{"formula": "a-SiO₂ with an OH site density of 4.1 sites/nm²", "case": "reaction WF6 → WF5* + F* (opening one of the surface's Si-O bonds), 1.45 nm² supercell", "xc": "r2SCAN+rVV10", "remark": "one patch of a glass that a learned potential made; the slab has a lower form", "Bader net atomic charge of the reacting Si at the saddle point [e]": 3.36, "Bader net atomic charge of the reacting O at the saddle point [e]": -1.44, "Bader net atomic charge of the reacting W at the saddle point [e]": 3.44, "Bader net atomic charge of the reacting F at the saddle point [e]": -0.82}